[DFT-r2SCAN] D019 InSc3: net magnetization = 0.47 μB per atom; vs experiment: saturation moment per atom = 0.03 μB
[r2SCAN+U] perovskite potassium nickel trifluoride: net magnetization = 0.00 μB per atom
[r2SCAN+rVV10] BiPtSb (P213): density ρ = 12.11 g/cm^3, energy relative to competing phases = 10 meV atom⁻¹, cohesive energy of the solid = 4.21 eV atom⁻¹, DOS(EF) = 0.17 per eV per atom
[r2SCAN+rVV10] CrFeO6Re (P-421m): net magnetization = 0.00 μB per atom
[r2SCAN+rVV10] KScSi2O5(OH)2 (P21): ΔHf = -2.66 eV atom⁻¹
[DFT-r2SCAN] C4MoTa3W (R3m): density ρ = 13.91 g/cm^3, cohesive energy of the solid = 8.01 eV atom⁻¹, DOS(EF) = 0.34 per eV per atom
[r2SCAN+U+rVV10] Cl6FeMn2 (Pnnm): net magnetization = 0.00 μB per atom
[r2SCAN+rVV10] I10La6Pd (P-1), spin-restricted: density ρ = 5.19 g/cm^3, cohesive energy of the solid = 4.12 eV atom⁻¹, DOS(EF) = 0.088 per eV per atom
[DFT-r2SCAN] As2CsTc2 (I4/mmm): density ρ = 6.61 g/cm^3, cohesive energy of the solid = 4.16 eV atom⁻¹, DOS(EF) = 0.49 per eV per atom
[DFT-r2SCAN] SrLaCrO4 (I4mm): K0 = 157 GPa
[DFT-r2SCAN] B6TiZr2 (P6/mmm): net magnetization = 0.00 μB per atom
[DFT-r2SCAN] CdF7RbZr (Cmcm): ΔHf = -3.44 eV atom⁻¹